{"formula": "InN", "case": "(112̄0) slab, 3.6 Å thick film", "xc": "revPBE+D3(BJ)", "remark": "doubtful: it includes the strain energy of another functional's geometry", "surface energy per unit area [J/m2]": 1.4}
{"formula": "GdO", "sg": "#216", "case": "Zr(Gd), 1/16 substitution", "xc": "DFT (PBEsol)", "substitution energy E_sub [eV]": 0.7}
{"formula": "Ru2Sb2TeS", "sg": "P21", "case": "(001) surface, 18.0 Å film", "xc": "DFT (PBE)", "surface energy per unit area [J/m2]": 1.4}
{"formula": "cubic perovskite BaZrO₃", "case": "In(Ba), 1/7 substitution", "xc": "DFT-LDA", "remark": "doubtful", "maximum atom-resolved spin moment [μ_B]": 0.377}
{"formula": "SnPtS₄", "sg": "#10", "xc": "PBE+D3(BJ)", "remark": "without LO-TO splitting", "highest optical phonon frequency at Γ [cm-1]": 333}
{"formula": "CrNbO4", "sg": "I-4m2", "case": "(100) surface, 7.7 Å film", "xc": "DFT (PBEsol)", "ionisation energy [eV]": 4.8}
{"formula": "alpha-SnO", "sg": "P4/nmm", "case": "P substituting for O, 1 in 16", "xc": "r2SCAN+D3(BJ)", "lattice constant a [Å]": 3.847, "lattice parameter c [Å]": 4.764, "mean dopant-site bond length (CN = 4) [Å]": 2.485, "relative variation of the volume per atom [%]": 2.360}
{"formula": "Zr₂NbMoC₄", "sg": "#12", "case": "v(C)⁰ (next to 2 Mo, 1 Nb and 3 Zr), 32 atoms per supercell, pure elements as reference", "xc": "r2SCAN meta-GGA", "remark": "doubtful: it includes the strain energy of another functional's geometry", "formation energy E_f [eV]": 0.1}
{"formula": "BaSrTi2O6", "sg": "Amm2", "case": "N substituting for O (site 3 of 3), 16.7% N", "xc": "DFT (PBE)", "total spin moment per cell [μ_B]": 1, "maximum atom-resolved spin moment [μ_B]": 0.248}
{"formula": "WMo3S8", "sg": "Pmm2", "case": "P substituting for S (site 3 of 4), 1 in 16", "xc": "DFT (PBE)", "remark": "doubtful: it includes the strain energy of another functional's geometry", "substitution energy E_sub [eV]": 1.7}
{"formula": "AlB₂N₃", "sg": "#9", "case": "(010) slab, 8.0 Å thick film", "xc": "r2SCAN meta-GGA", "ionisation energy [eV]": 5.5}
{"formula": "Si3GeSn2", "sg": "Imm2", "xc": "r2SCAN meta-GGA", "remark": "doubtful: it includes the strain energy of another functional's geometry", "E_form [eV/atom]": 0.1}
{"formula": "wurtzite ZnSe", "case": "(101̄0) slab, 14.0 Å thick film", "measured": "ZnSe (F-43m): surface energy = 0.6 J/m² ((110) face, fracture energy, fracture experiments)", "xc": "PBEsol+D3(BJ)", "remark": "doubtful: it includes the strain energy of another functional's geometry", "surface energy per unit area [J/m2]": 0.7}
{"formula": "TaNbAsP", "sg": "Imm2", "case": "(010) surface, 6.8 Å film", "xc": "r2SCAN meta-GGA", "surface energy per unit area [J/m2]": 2.6}
{"formula": "WTiO4", "sg": "Pmma", "case": "(100) surface, 3.9 Å film", "xc": "PET-MAD-S 1.6 (machine-learned potential)", "surface energy per unit area [J/m2]": 0.9}
{"formula": "TiTaC2", "sg": "R-3m", "case": "(11-20) surface, 6.2 Å film", "xc": "DFT (PBE)", "remark": "doubtful: it includes the strain energy of another functional's geometry", "surface energy per unit area [J/m2]": 3.7}